Within DD-PBE0 on HSE06 geometries, a vacancy of Ga next to a vacancy of N in wurtzite GaN (P63mc) (charge +1, spin 1/2, about C1 symmetry, nucleus: Ga with 4 N at 1.94 to 1.95 Å, 3.5 Å from the atom with the most spin) (remark: the isotropic part lacks core polarization) is found to have an isotropic ⁶⁹Ga hyperfine coupling a of -7.36 MHz and an axial ⁶⁹Ga hyperfine coupling b (A∥ = a + 2b) of 0.44 MHz.